{"formula": "Fd-3m Si_(1−x)Sn_x with x = 0.781% (3.9×10²⁰ substitutional Sn atoms per cm³)", "case": "periodically doped with neutral impurities, r2SCAN cell parameters from before doping", "xc": "DFT (r2SCAN)", "mean linear lattice strain if the cell were freed [%]": 0.155, "linear lattice strain per dopant density [Å³]": 4.01}